Calculated properties

| crystal | space group | system | theory | result |
|---|---|---|---|---|
| LiMgIr4Sn4 | No. 25 | 1 + 1 superlattice | LDA (VWN) | density of states within about 0.4 eV of the Fermi level 0.422 states/eV per atom |
| MgZrCo4 | No. 216 | - | r2SCAN meta-GGA | density of states within about 0.4 eV of the Fermi level 0.910 states/eV per atom; spin polarisation near the Fermi level -47.86 %; largest spin moment on one atom 1.620 μB |